Simulation summary

In2 Ir1 Pt2 Sn1 Y3 in Amm2, #38 by DFT-r2SCAN (remark: metallic, and in good metals electrons carry most of the heat) => B/G 2.76, P-wave velocity VP 4.08 km/s, transverse sound velocity 2.02 km/s, Debye velocity 2.26 km/s, Debye temperature (ΘD) 242 K, minimal lattice thermal conductivity (k_min) 0.58 W/m-K
Bi4 Hf1 Ti4 in I4/m, #87 by DFT-r2SCAN (remark: metallic, and in good metals electrons carry most of the heat) => B/G 2.01, P-wave velocity VP 3.14 km/s, transverse sound velocity 1.72 km/s, Debye velocity 1.92 km/s, Debye temperature (ΘD) 197 K, minimal lattice thermal conductivity (k_min) 0.44 W/m-K
In4 Mg1 S7 in P-3m1, #164 by r2SCAN+rVV10 => B/G 4.79, P-wave velocity VP 3.48 km/s, transverse sound velocity 1.41 km/s, Debye velocity 1.59 km/s, Debye temperature (ΘD) 170 K, minimal lattice thermal conductivity (k_min) 0.45 W/m-K
Ac4 N2 S1 Te2 in C2/m, #12 by r2SCAN+rVV10 => B/G 1.86, P-wave velocity VP 3.43 km/s, transverse sound velocity 1.92 km/s, Debye velocity 2.14 km/s, Debye temperature (ΘD) 207 K, minimal lattice thermal conductivity (k_min) 0.43 W/m-K